We ran r2SCAN meta-GGA on monoclinic RbAgBi₂O₄ (C2/m) and found that its density is 6.63 g/cm³. We ran r2SCAN meta-GGA on La2Si6O15 (R-3c) and found that its calculated least direct gap is 5.71 eV. We ran r2SCAN+rVV10 on orthorhombic SnGeSe₃ (Cmc2₁) (remark: without LO-TO splitting) and found that its top optical phonon is 293 cm⁻¹. When orthorhombic HgIBr (Pmmn) is calculated with r2SCAN+D4, the energy of formation is -0.4 eV per atom. We ran r2SCAN+rVV10 on cubic CsCdSb (P2₁3) and found that its net moment is 0.0 μB per atom. We ran HSE06 hybrid DFT on cubic RbSrIrH₆ (F4̄3m) and found that its calculated band gap is 4.5 eV. We ran r2SCAN meta-GGA on cubic LiSr₂IrH₆ (Fm3̄m) and found that its volume is 12 Å³ per atom. We ran r2SCAN+rVV10 on orthorhombic CsSrAsS₄ (Pnma) and found that its volume is 29 Å³ per atom. We ran r2SCAN+rVV10 on tetragonal CsNbO₂F₂ (P4/mmm) and found that its volume is 17 Å³ per atom. We ran r2SCAN meta-GGA on cubic YB₁₂ (Fm3̄m) (wavelength: 633, thickness: 10) and found that its least plasma energy over polarisations is 5.36 eV, its width of the clear window above the lowest plasmon is 0.00 eV, its reflectance at 633 nm is 29 %, its plasmonic quality −ε1/ε2 at 633 nm is 0.00, its lightness L* is 64 and its redness a* is -2. We ran r2SCAN meta-GGA on AuZn4Ga4 (I4/mmm) and found that its energy of formation is 0.1 eV per atom. We ran r2SCAN meta-GGA on Ba4Pd4P3 (R3) and found that its net moment is 0.0 μB per atom.